Simulation summary

rhombohedral As2Te3, tantalum on the arsenic site, 1-in-14 replacement | r²SCAN+D3(BJ) (remark: doubtful) | cell parameter along the c axis 29.61 Å
MoSi2-type Au2Al [No. 139], copper on the aluminum site, 1-in-9 replacement | r²SCAN (remark: doubtful) | cell parameter along the c axis 9.040 Å
Zr6NbMoC8 [No. 12], sulfur on the carbon site (site 2 of 4), 1-in-24 replacement | r²SCAN (remark: doubtful: the cell's symmetry or starting geometry may have kept it from a lower structure) | cell parameter along the c axis 21.53 Å | relative change in volume per atom 1.563 %
hexagonal Laves phase ZrV2, titanium on the vanadium site (site 2 of 2), 1-in-24 replacement | r²SCAN | cell parameter along the c axis 8.191 Å | doped-site bond distance d_avg, averaged over the 6 nearest neighbours 2.706 Å | relative change in volume per atom 0.760 %
Nb3S4 [No. 176], tin on the niobium site, 1-in-12 replacement | r²SCAN | cell parameter along the c axis 3.452 Å | doped-site bond distance d_avg, averaged over the 8 nearest neighbours 2.864 Å | relative change in volume per atom 4.750 %
211 MAX phase Ta2AlC, chromium on the aluminum site, 1-in-8 replacement | r²SCAN (remark: doubtful) | cell parameter along the c axis 14.00 Å | doped-site bond distance d_avg, averaged over the 12 nearest neighbours 2.978 Å | relative change in volume per atom 0.388 %
BaCu2O2 [No. 141], lead on the copper site, 1-in-12 replacement | r²SCAN | cell parameter along the c axis 10.01 Å | doped-site bond distance d_avg, averaged over the 2 nearest neighbours 2.439 Å | relative change in volume per atom 4.368 %
As [No. 12] | GGA-PBEsol | cell parameter along the c axis 2.698 Å | theoretical density 6.369 g cm⁻³ | mean nearest-neighbor separation 2.691 Å | mean As–neighbor distance (6 nearest neighbors) 2.693 Å [experiment: As (grey, trigonal, R-3m): density = 5.73 g/cm³ (298 K)]
Sr2Pd2CuGe3 [No. 6] | r²SCAN | cell parameter along the c axis 8.846 Å | theoretical density 6.635 g cm⁻³ | mean nearest-neighbor separation 2.666 Å | mean Sr–neighbor distance (14 nearest neighbors) 3.340 Å
SrCaZn2Sn2 [No. 12] | GGA-PBEsol (remark: doubtful) | cell parameter along the c axis 8.233 Å
Ge2MnSe4 [No. 166], rhenium on the manganese site, 1-in-4 replacement | r²SCAN+rVV10 (remark: doubtful: two programs disagree under rVV10) | cell parameter along the c axis 38.96 Å
MoIrRh3Ni3 [No. 115] | r²SCAN | cell parameter along the c axis 7.526 Å | theoretical density 12.49 g cm⁻³ | mean nearest-neighbor separation 2.612 Å | mean Mo–neighbor distance (12 nearest neighbors) 2.638 Å
ε-InSe, lead on the selenium site (site 1 of 2), 6.25% Pb doping | r²SCAN+rVV10 (remark: doubtful: the k-mesh, or the interpolation on it, may be too coarse) | cell parameter along the c axis 17.20 Å | doped-site bond distance d_avg, averaged over the 3 nearest neighbours 3.033 Å | relative change in volume per atom 1.323 %
TlO3Cl [No. 160] | r²SCAN (remark: doubtful) | cell parameter along the c axis 8.098 Å [experiment: a = 6.092, c = 8.093 Å (R3m)]
Ga2GeO [No. 43] | r²SCAN | cell parameter along the c axis 10.61 Å | theoretical density 5.558 g cm⁻³ | mean nearest-neighbor separation 2.161 Å | mean Ge–neighbor distance (4 nearest neighbors) 2.405 Å